Crystal; Space group; System; Method; Remark; Relaxation volume at charge -1, Fermi level at the top of the valence band [Å3]; Relaxation volume for q = -1, EF at the CBM [Å3]; Slope of defect formation energy vs. (001) biaxial tensile strain, charge state -1, Fermi level at VBM [meV/%]; Strain derivative of the defect formation energy under uniaxial tension along [100], charge state -1, Fermi level at the VBM [meV/%]
HfO2; Pca21; Si on Hf's site next to interstitial H, in its lowest form at each charge; DFT-HSE06; not checked against measurements; 7.5; 6.1; -172; -32